{"compound": "Li substituted at the Ta position in non-crystalline Ru50Ta50", "system": "averaged over the different sites", "method": "DFT-r2SCAN", "remark": "this method missed its lab check; a learned potential made the glass; only 2 sites gave a value; sites were chosen for an easy hop of the host's atom", "activation energy of the vacancy hop relative to Ta's own (barrier difference less binding) [eV]": -0.71}
{"compound": "Al substituted at the Ta position in non-crystalline Cu50Ta50", "system": "averaged over the different sites", "method": "PBEsol on r2SCAN geometries", "remark": "the same calculation in r2SCAN missed its lab check; a learned potential made the glass; only 2 sites gave a value; sites were chosen for an easy hop of the host's atom", "activation energy of the vacancy hop relative to Ta's own (barrier difference less binding) [eV]": -0.18}